DFT results

Ti2FeIr in Fm-3m, no. 225, (110) facet, 6.4 Å film by PBEsol => surface formation energy 2.4 J m⁻²
Rb2TeAt6 in I4/m, no. 87, (101) facet, 6.7 Å film by r2SCAN => surface formation energy 0.1 J m⁻²
Fr2HgF2Cl2 in I4/mmm, (100) surface, 5.0 Å film by HISS (remark: doubtful: it includes the strain energy of another functional's geometry) => surface formation energy 0.1 J m⁻²
ThRuSi3 in I4mm, no. 107, (100) facet, 4.2 Å film by MS1 (remark: doubtful: it includes the strain energy of another functional's geometry) => surface formation energy 1.6 J m⁻²
ScAgZn2 in F-43m, no. 216, (110) facet, 6.8 Å film by r2SCAN => surface formation energy 1.2 J m⁻²
NbAu2 in I4/mmm, no. 139, (001) facet, 12.1 Å film by r2SCAN+SOC => surface formation energy 1.2 J m⁻²
CsAcS2 in R-3m, no. 166, (11-20) facet, 4.4 Å film by PBEsol => surface formation energy 0.5 J m⁻²
IrRh in Pmmn, no. 59, (010) facet, 11.4 Å film by r2SCAN+SOC => surface formation energy 2.9 J m⁻²